DFT results

In4S4TeSe (space group Imm2) by r²SCAN (remark: doubtful) → mh* (harmonic average over directions) 3.010 m_0
CdMg2C3N6 (space group C2/m) by LDA → mh* (harmonic average over directions) 0.953 m_0, ΔH_mix relative to MgCN2 (R-3m) and CdCN2 (R-3m) 2.562 meV atom⁻¹
Ni4ZrTiHfSb4 (space group I-4) by GGA-PBEsol → mh* (harmonic average over directions) 0.698 m_0, polycrystalline shear modulus in the Voigt-Reuss-Hill approximation 67.67 GPa, aggregate Young's modulus Y (VRH) 171.8 GPa, highest Gamma-point phonon wavenumber of the calculated cell 264.8 cm^-1, ΔH_mix relative to Hf2ZrNi4Sb4 (I-42m) and Ti2ZrNi4Sb4 (I-42m) 2.295 meV atom⁻¹, isotropic Poisson ratio (VRH) 0.269
PbHfGe2O8 (space group Cmm2) by r²SCAN → mh* (harmonic average over directions) 1.837 m_0
CsGeFBr2 (space group P21/m) by WC → mh* (harmonic average over directions) 1.029 m_0
Ag2CsCl3 (space group Immm) by GAM → mh* (harmonic average over directions) 1.287 m_0, polycrystalline shear modulus in the Voigt-Reuss-Hill approximation 7.32 GPa, aggregate Young's modulus Y (VRH) 19.81 GPa, isotropic Poisson ratio (VRH) 0.354, aggregate compressional wave velocity VP 2.816 km s⁻¹
AuSr2P (space group Fm-3m) by LDA → mh* (harmonic average over directions) 0.140 m_0, polycrystalline shear modulus in the Voigt-Reuss-Hill approximation 33.32 GPa, aggregate Young's modulus Y (VRH) 83.69 GPa, elastic modulus C11 116.2 GPa, elastic modulus C12 27.56 GPa
SrHfIrAl (space group F-43m) by OFR2 → mh* (harmonic average over directions) 0.353 m_0
SnTlAgF6 (space group P312) by optB88-vdW (remark: doubtful) → mh* (harmonic average over directions) 6.772 m_0
CuPN2 (space group I-42d) by GGA-PBEsol → mh* (harmonic average over directions) 1.742 m_0, polycrystalline shear modulus in the Voigt-Reuss-Hill approximation 104.4 GPa, aggregate Young's modulus Y (VRH) 271.3 GPa, elastic modulus C11 312.9 GPa, elastic modulus C12 165.1 GPa
TaAg3Se4 (space group P-43m) by GGA-PBEsol → mh* (harmonic average over directions) 0.600 m_0, polycrystalline shear modulus in the Voigt-Reuss-Hill approximation 12.00 GPa, aggregate Young's modulus Y (VRH) 31.13 GPa, elastic modulus C11 53.04 GPa, elastic modulus C12 11.82 GPa
ZnBeS2 (space group P-4m2) by rSCAN → mh* (harmonic average over directions) 0.462 m_0
Sn2PbCd3S6 (space group Pm) by r²SCAN (remark: doubtful: the gap is so narrow that the bands may be inverted) → mh* (harmonic average over directions) 0.386 m_0
Au2RbPSe4 (space group I222) by r²SCAN → mh* (harmonic average over directions) 0.630 m_0
BiY3Ba4O10 (space group P1) by GGA-PBEsol (remark: doubtful) → mh* (harmonic average over directions) 3.214 m_0
SnSrP2O8 (space group C2/m) by HLE17 (remark: doubtful) → mh* (harmonic average over directions) 2.507 m_0